NbFeSi in Pnma / r²SCAN (remark: metallic, and in good metals electrons carry most of the heat) / bulk-to-shear modulus ratio 1.72 / longitudinal elastic wave velocity (v<sub>l</sub>) 6.78 km/s / transverse acoustic velocity 3.88 km/s / mean sound speed 4.31 km/s / Debye characteristic temperature 534 K / minimum phonon thermal conductivity 1.4 W/m·K
C12H22CaO14 in C2 / HSE / theoretical E<sub>g</sub>^dir 6.72 eV / theoretical band gap with SOC 6.61 eV